ordered Zn2Sn0.5Ge0.5O4 (space group C2/m) / HSE06 hybrid DFT / mixing enthalpy with respect to Imma Zn2GeO4 and Imma Zn2SnO4 -2.476 meV per atom
ordered Zn2Sn0.25Ge0.75O4 (space group Cm) / r2SCAN meta-GGA / mixing enthalpy with respect to Imma Zn2GeO4 and Imma Zn2SnO4 1.445 meV per atom